Calculated properties

formula	space group	case	method	result
Y5AgCu2	I4/mcm	neutral vacant yttrium site (12-fold site), periodic cell with 32 atoms	r2SCAN+SOC	density of states within about 0.4 eV of the Fermi level 1.116 states/eV per atom
Hf2TaMoSi2	Pmn2_1	-	EV93	density of states within about 0.4 eV of the Fermi level 0.286 states/eV per atom
SrInBi2	P4/mmm	neutral strontium interstitial, periodic cell with 32 atoms	PBEsol	density of states within about 0.4 eV of the Fermi level 0.454 states/eV per atom
TaNbCr2Mo8	C2/m	-	HSE06	density of states within about 0.4 eV of the Fermi level 0.439 states/eV per atom; shear modulus (Hill average) 118.2 GPa; Young's modulus (Hill average) 308.6 GPa; highest zone-centre vibration of the computed cell 298.7 cm⁻¹; energy of mixing from NbCrMo4 and TaCrMo4 in the Cmmm structure 0.003 meV/atom; Poisson's ratio (Hill average) 0.306
Y4Pd3Ge	Pmm2	neutral vacant yttrium site (next to 1 Ge and 6 Pd), periodic cell with 32 atoms	r2SCAN+D3(BJ)	density of states within about 0.4 eV of the Fermi level 0.545 states/eV per atom
Ge6Si3C	I-4m2	B substituting for C, 1 in 5	PBEsol	density of states within about 0.4 eV of the Fermi level 0.107 states/eV per atom
Mg3Ga	R-3m	neutral vacant gallium site (site 2 of 2), periodic cell with 32 atoms	LDA	density of states within about 0.4 eV of the Fermi level 0.355 states/eV per atom
Y4AsSe3	Pm-3m	tellurium atom occupying a selenium lattice site, substituted fraction x = 1/12	PBEsol	density of states within about 0.4 eV of the Fermi level 0.431 states/eV per atom
Au3Ag2In3	C2/m	-	HSE06	density of states within about 0.4 eV of the Fermi level 0.260 states/eV per atom
Nb4W2C5	C2	vanadium atom occupying a tungsten lattice site, with 25% vanadium	HISS	density of states within about 0.4 eV of the Fermi level 0.300 states/eV per atom
Sc3Ge2	R-3	neutral scandium interstitial, periodic cell with 30 atoms	PBEsol	density of states within about 0.4 eV of the Fermi level 0.812 states/eV per atom
Hf4AuS8	I-4m2	neutral gold interstitial, periodic cell with 26 atoms	PBEsol	density of states within about 0.4 eV of the Fermi level 0.321 states/eV per atom
La2Pt3SnSi4	C222	-	PBEsol	density of states within about 0.4 eV of the Fermi level 0.296 states/eV per atom
PdAu2Cu4Sn5	P3m1	neutral Pd-on-Sn antisite (site 5 of 5), 36-atom cell	PBEsol	density of states within about 0.4 eV of the Fermi level 0.410 states/eV per atom
ZrSnS3Te	P3m1	-	rVV10	density of states within about 0.4 eV of the Fermi level 0.178 states/eV per atom
Zr5Ti3N8	P4/mmm	-	rMS-RPBEl	density of states within about 0.4 eV of the Fermi level 0.371 states/eV per atom
Ba6Ga5N	R-3c	-	r2SCAN+D3(BJ)+SOC	density of states within about 0.4 eV of the Fermi level 0.448 states/eV per atom
Hf5Si3	P6_3/mcm	iron atom occupying a silicon lattice site, with 16.7% iron	HSE12s	density of states within about 0.4 eV of the Fermi level 0.447 states/eV per atom; spin polarisation near the Fermi level 5.21 %; net spin moment of the cell 2.752 μB; largest spin moment on one atom 3.528 μB
LaNi2In	Pmma	Ga substituting for In, 1 in 8	r2SCAN+SOC	density of states within about 0.4 eV of the Fermi level 0.650 states/eV per atom
TaWMo2Ge4Si4	Imm2	-	HSE06	density of states within about 0.4 eV of the Fermi level 0.225 states/eV per atom; energy of mixing from WMoGe2Si2 and TaMoGe2Si2 in the Amm2 structure 5.866 meV/atom
Ti2MnTe6	-	freestanding sheet	HSE06	density of states within about 0.4 eV of the Fermi level 0.297 states/eV per atom; spin polarisation near the Fermi level 48.97 %; largest spin moment on one atom 3.769 μB
Sr2AuAg3Al4	P-4m2	neutral helium interstitial defect, periodic cell with 30 atoms	HSE06	density of states within about 0.4 eV of the Fermi level 0.381 states/eV per atom
NbO	Pm-3m	rhodium atom occupying a niobium lattice site, with 8.33% rhodium	optB88-vdW	density of states within about 0.4 eV of the Fermi level 0.451 states/eV per atom; spin polarisation near the Fermi level -3.61 %; net spin moment of the cell 0.967 μB; largest spin moment on one atom 0.747 μB
Nb2WMo3	Cmmm	neutral niobium-on-tungsten antisite defect, periodic cell with 36 atoms	HSE06	density of states within about 0.4 eV of the Fermi level 0.461 states/eV per atom